In the lab, GaN (P63mc) shows a work function of 4.1 eV.
Q: What does GGA-PBE give for the (001) surface of rock-salt GaN (Fm-3m) (6.4 Å film)?
A: The vacuum work function is 4.67 eV.

Task: estimate the GGA-PBEsol result for a (110)-oriented tetragonal FeCo2Ni3 surface (P4mm) (film thickness 5.2 Å).
Answer: vacuum work function 4.91 eV

Task: estimate the GGA-PBE result for a (100)-oriented orthorhombic ordered Ta0.5Nb0.5P surface (Imm2) (film thickness 9.9 Å).
Answer: vacuum work function 4.72 eV

In the lab, TiSi2 (Fddd) shows a work function of 3.95 eV.
Q: What does LDA give for a (100)-oriented C54 TiSi2 surface (Fddd) (film thickness 6.0 Å)?
A: The vacuum work function is 4.23 eV.

Q: What does LDA give for a nanosheet of rhombohedral CdSiSeTe2 (R3m) (1L) (remark: doubtful)?
A: The vacuum work function is 4.83 eV.

Task: estimate the GGA-PBEsol result for a (010)-oriented orthorhombic FeAs2 surface (Pnnm) (film thickness 17.6 Å) (remark: doubtful).
Answer: vacuum work function 5.04 eV

Task: estimate the GGA-PBEsol result for a (010)-oriented orthorhombic PtPdSi2 surface (Pmn21) (film thickness 11.1 Å).
Answer: vacuum work function 4.90 eV

Task: estimate the r2SCAN+rVV10 result for a (0001)-oriented trigonal Au2Ag surface (P-3m1) (film thickness 14.1 Å) (remark: doubtful).
Answer: vacuum work function 5.00 eV